With RPBE//r²SCAN+rVV10, we obtain for the reaction O-SiH2I* + H2O2 → O-SiHI(OH)* + H2O (oxidant's insertion; following O-H* + SiH2I2 → O-SiH2I* + HI; the grafted Si is bonded to one O of the surface) on α-cristobalite SiO2(101) with a single-silanol density of 4.9 nm⁻² (calculated in a cell of 1.63 square nanometers) (remark: not checked against measurements) an adsorption energy before reaction (negative if bound) of -0.19 eV.
With RPBE//r²SCAN+rVV10, we obtain for the etch step (*Ge)2(*GeH)Ge(OH) + H2O(g) → (*Ge)(*GeH)Ge(OH)2 + *GeH (H2O breaking the Ge-Ge back bond) on Ge(100)-2×1 with each dimer capped by one OH and one H and all OH aligned along one side of the row (at the Ge coordinated before reaction to one O (1.80 Å) and three Ge (2.44, 2.45, 2.52 Å), the 2.45 Å bond breaking, 1.28 nm² cell) (remark: not checked against measurements) an adsorption energy before reaction (negative if bound) of -0.29 eV and a reaction energy (from the separated reactants to the product) of 0.70 eV.
With rev-vdW-DF2//r²SCAN+rVV10, we obtain for the reaction GeH3(g) + H* → GeH4(g) (abstraction by a radical) at a surface Si atom on Si(111) surface covered with adsorbed hydrogen (cell cross-section 1.15 nm² parallel to the surface) (remark: not checked against measurements) an adsorption energy before reaction (negative if bound) of -0.21 eV, a reaction energy (from the separated reactants to the separated products) of -0.26 eV, a reaction energy (from the separated reactants to the adsorbed products, before desorption) of -0.42 eV and a desorption energy of the gaseous product of 0.16 eV.
With ωB97M-V//r²SCAN+rVV10, we obtain for the ligand transfer F* + Ga(NMe2)3 → NMe2* + GaF(NMe2)2, which hands NMe2 to a top Si atom (originally bonded to 3 N and 1 F) on β-Si3N4(0001) surface terminated with 6.0 F and 6.0 NH per nm² (simulation cell with a 1.50 nm² cross-section parallel to the surface) (remark: not checked against measurements) an adsorption energy before reaction (negative if bound) of -0.76 eV, a reaction energy (from the separated reactants to the separated products) of 0.16 eV, a reaction energy (from the separated reactants to the adsorbed products, before desorption) of -0.44 eV and a desorption energy of the gaseous product of 0.60 eV.
Calculations on the etch step *AlF2 + HCl(g) → *AlF2-Cl + H (on 1 O) (HCl splitting its H-Cl bond) on fluorinated (0001) surface of α-Al2O3, with terminal and bridging F at 5.1 and 5.1 nm⁻² respectively (computational cell spanning 1.37 nm² in the surface plane) with rev-vdW-DF2//r²SCAN+rVV10 (remark: not checked against measurements) yield an adsorption energy before reaction (negative if bound) of -0.38 eV and a reaction energy (from the separated reactants to the product) of -0.24 eV.